Simulation summary

| Crystal | Method | Remark | Adatom adsorption energy E_ads (gas-phase atom as zero, negative if bound) [eV] |
|---|---|---|---|
| isolated W adatom on Ru(0001) with 25% Mg in the top layer | RPBE | the same calculation in r2SCAN+rVV10 missed its lab check on metal adatoms; the added element's arrangement is assumed | -6.735 |
| single O adatom on clean RuAl(110) | RPBE | not checked against measurements | -5.531 |
| adsorbed Ru monomer on a pseudomorphic Zn double layer on Cu(100) | RPBE | the same calculation in r2SCAN+rVV10 missed its lab check on metal adatoms; a lower site may have been missed; the adatom is metastable, as it's lower once it enters or rearranges the surface; the adatom is partly embedded, or the surface buckles under it; the added element's arrangement is assumed | -4.319 |
| lone Au ad-atom on Ag(110) | RPBE | the same calculation in r2SCAN+rVV10 missed its lab check on metal adatoms | -2.517 |